Simulation summary

Mg4CaTe5 (space group #194)
functional: r2SCAN+rVV10
incompressibility: 50 GPa

AlBe2LiO4 (space group #160)
functional: r²SCAN
incompressibility: 182 GPa

tetragonal CoS (space group P4/nmm)
functional: r²SCAN
incompressibility: 37 GPa

SnLu6Sr6Rb8Te7O42 (space group #148)
functional: r²SCAN
incompressibility: 144 GPa

Li2BeO2 (space group P42/nmc)
functional: r²SCAN
incompressibility: 117 GPa

SnPb3AuRb2Cs (space group #31)
functional: r2SCAN+rVV10
incompressibility: 16 GPa

Al2O3 (space group #9)
functional: r²SCAN
incompressibility: 105 GPa
experimental value: Al2O3 (phase not stated): bulk modulus 254 GPa (approximate)

Cr3Y2Si4 (space group #63)
functional: r²SCAN
incompressibility: 101 GPa